DFT results

Q: What does optB86b-vdW give for tetragonal GaIn3Sb2As2 (space group P-4m2, tetragonal)?
A: The computed E_gap is 0.00 eV.